Within DD-PBE0, an interstitial O2 molecule in amorphous In-Zn oxide (In:Zn = 2:1) (at a site beside a void where it rests at charge 0 as a triplet O2 molecule, with O bonded to no metal, and O bonded to no metal, Fermi level at the conduction band minimum, against O2 gas) (remark: a learned potential made the glass; not checked against measurements, and a related check on crystals missed; without dispersion; one site in one model) is found to have a formation energy in charge state 0 of 1.21 eV, a formation energy in charge state -1 of 0.16 eV and a formation energy in charge state -2 of -0.66 eV.